According to PBE+U, rhombohedral Eu4Ir7Rh3B4 (No. 166) has an average volume per atom of 15.8 Å3/atom.
According to rev-vdW-DF2, monoclinic HfZr2TiSe8 (No. 10) (-0.5% biaxial strain in the (100) plane) has an average volume per atom of 24.0 Å3/atom.
At the AM05 level, Ga2BN3 (R3) shows an average volume per atom of 9.4 Å3/atom.
At the PBEsol level, IrAgGa6 (P-6m2) (at 4 GPa) shows an average volume per atom of 16.5 Å3/atom.